First-principles data

Compound  Symmetry  System  Method  Remark  Result
IrF₄  Fdd2  (010) surface plane, 16.7 Å film  r2SCAN meta-GGA  -  surface formation energy 0.7 J/m2
Pt₂IrY₃Mg₃  P6̄2m  (101̄0) surface plane, 18.9 Å film  r2SCAN+D3(BJ)  -  density of states within about 0.2 eV of the Fermi energy 0.657 states/eV per atom
ordered InSe₀.₈₇₅S₀.₁₂₅  R3m  -  r2SCAN+D3(BJ)  -  direction-averaged hole mass mh (harmonic mean) 0.233 m0; InS–InSe mixing energy (R3̄m endmembers as reference) 1.597 meV per atom
Nb5Se4  I4/m  Y substituting for Nb (7-fold site), 1 in 15  r2SCAN+SOC  doubtful: it includes the strain energy of another functional's geometry  ΔE_sub -1.2 eV